First-principles data

trigonal MgHg3Zn2S6 (P3m1, no. 156), -2.25% uniaxial strain along [0001] by DFT-PBE → mean transverse strain 0.739 %
InGaAlP3 (P3m1), on the lattice of InGaAlAs3 by B3LYP → calculated band gap 1.75 eV
tetragonal YScInN3 (I4mm, no. 107) by DFT-PBE → lattice constant a 3.343 Å, lattice constant c 14.17 Å, density 6.096 g/cm³, mean distance to the nearest neighbour 2.274 Å
MnPS3 (C2/m), +1.5% uniaxial strain along [010] by rev-vdW-DF2 (remark: doubtful) → mean electron effective mass 1.82 m_e